{"formula": "monoclinic CH₇P₇O₄", "sg": "#7", "xc": "mTASK", "calculated smallest direct gap [eV]": 1.778}
{"formula": "In3Al2BP6", "sg": "P3m1", "case": "at 6 GPa", "xc": "HSE06", "calculated smallest direct gap [eV]": 0.650}
{"formula": "AgAuCl4", "sg": "C2/m", "case": "+1.5% uniaxial strain along [001]", "xc": "rev-vdW-DF2", "calculated smallest direct gap [eV]": 0.811}
{"formula": "monoclinic C₂H₁₂F₆N₆Ti", "sg": "#12", "case": "at 4 GPa", "xc": "LDA+U", "calculated smallest direct gap [eV]": 2.593}
{"formula": "rhombohedral CsRb₄CuSb₂", "sg": "#166", "xc": "DD-r²SCANH", "calculated smallest direct gap [eV]": 2.072}
{"formula": "Sn2SeTe", "sg": "Pmn21", "xc": "GW (G0W0 from HSE06)", "calculated smallest direct gap [eV]": 1.193}
{"formula": "monoclinic InNbO₄", "case": "biaxial ε∥ = +2%, (001) plane", "xc": "DD-RSH-CAM", "calculated smallest direct gap [eV]": 5.907}
{"formula": "BaPtO3", "sg": "Cmcm", "xc": "QSGW", "calculated smallest direct gap [eV]": 3.036}